DFT results

hydroxylated α-cristobalite SiO₂(101) with 4.9 single silanols per nm², reaction O-H* + Si(nPr)Cl3 → O-Si(nPr)Cl2* + HCl (first ligand exchange), slab model with a 1.63 nm² lateral cell
functional: ωB97M-V//r2SCAN+rVV10
remark: not checked against measurements
binding energy before reaction (negative if bound): -0.65 eV
net reaction energy including product desorption, from separated reactants to separated products: -0.53 eV
reaction energy for the lowest-energy site found, between separated reactants and separated products: -0.70 eV
reaction energy from separated reactants to adsorbed products, before desorption: -0.99 eV
energy of desorption of the gaseous product: 0.46 eV

otherwise H-covered Si(001)-2×1, reaction H2O(g) → OH* + H* (dissociative adsorption) at neighbouring atoms of two dimers in one row (bare Si and bare Si), 2.36 nm² cell
functional: RPBE//r2SCAN+rVV10
remark: not checked against measurements
binding energy before reaction (negative if bound): -0.42 eV
ΔE_rxn from the separated reactants to the product: -2.47 eV

clean Si(001)-(2×1) surface, reaction SnCl2(g) → SnCl2* (addition to dangling bonds; the Sn atom bridges the two sites) at neighbouring atoms of two dimers in one row (bare Ge and bare Ge), slab model with a 2.36 nm² lateral cell
functional: HSE06-D3(BJ)//r2SCAN+rVV10
remark: not checked against measurements; one of the step's bonds has already formed
binding energy before reaction (negative if bound): -2.57 eV

(0001)-oriented β-Si₃N₄ covered by NH₂ and NH species at respective areal densities of 6.0 and 6.0 per nm², etch step (*N)2(*NH)GeF + HF(g) → (*N)2GeF2···*NH2 (HF adding across the Ge-N back bond (to *NH); Ge in place of the reacting Si atom), simulation box with 1.50 nm² in-plane area
functional: rev-vdW-DF2//r2SCAN+rVV10
remark: not checked against measurements
binding energy of the reactant to the surface (negative if bound): -0.72 eV
reaction energy ΔEr (product relative to isolated reactants): -0.10 eV